Computed values

r²SCAN gives a (11-20)-oriented surface of La3Bi2S (space group P-3m1, no. 164) (6.7-Å-thick slab) a theoretical band gap of 0.00 eV.
SevenNet-0+D3(BJ) (machine-learned potential) gives neutral aluminum on the scandium site (AlSc) (site 1 of 2) in Sc2GaAlN4 (space group Pm, no. 6) (vs. pure elements, 32 atoms/cell) a formation energy E_f of 0.64 eV.
r2SCAN-L predicts that a tin atom occupying a niobium lattice site (SnNb) (4-fold site) in Nb3Si2 (space group P4/mbm, no. 127) (1 out of 18) has a substitutional energy of 2.19 eV.
r²SCAN gives Ca4RhPd3 (space group P4/mmm, no. 123) a unit cell dimension a of 4.903 angstrom and a length of lattice vector c of 6.967 angstrom.
HSE06 gives a neutral Ni vacancy (9-fold site) in ScNiAl (space group P31m) (27-atom cell) a near-Fermi-level density of states (DOS, window half-width ≈ 0.4 eV) of 0.533 states/eV per atom.
r²SCAN predicts that Hf3TiMo2C4N2 (space group C2) has an average distance d_avg from Hf to the 6 nearest atoms of 2.247 angstrom and an average distance d_avg from Ti to the 6 nearest atoms of 2.193 angstrom.
PBEsol gives a (110)-oriented surface of Sc2SbTe (space group P4/mmm, no. 123) (5.8-Å-thick slab) a near-Fermi-level density of states (DOS, window half-width ≈ 0.2 eV) of 0.638 states/eV per atom.
r²SCAN predicts that Zn substituting for Ag (next to 12 Ag) in RhAg7 (space group Fm-3m) (14.3% Zn) has a unit cell dimension a of 8.056 angstrom, a mean dopant-site bond length (CN = 12) of 2.848 angstrom and a volumetric strain based on volume per atom of -2.428 %.
r2SCAN+SOC gives La2Pd3RuGe4 (space group P-4m2, no. 115) a near-Fermi-level density of states (DOS, window half-width ≈ 0.4 eV) of 0.464 states/eV per atom.
rMS-RPBEl predicts that neutral niobium on the tantalum site (NbTa) in TiTa2NbC4 (space group P4/mmm, no. 123) (periodic cell with 32 atoms) has a near-Fermi-level density of states (DOS, window half-width ≈ 0.4 eV) of 0.314 states/eV per atom.
PBEsol gives a rhodium atom occupying an iridium lattice site (RhIr) in IrCo3Ag3Cu (space group P-4m2, no. 115) (1 out of 4) a unit cell dimension a of 3.847 angstrom, a length of lattice vector c of 7.234 angstrom, a mean dopant-site bond length (CN = 12) of 2.725 angstrom and a volumetric strain based on volume per atom of -0.116 %.
MACE-MPA-0 (machine-learned potential) gives a neutral gold vacancy (VAu) in Y2AuCuSi2 (space group P-6m2, no. 187) (vs. pure elements, 24 atoms/cell) a formation energy E_f of 1.75 eV.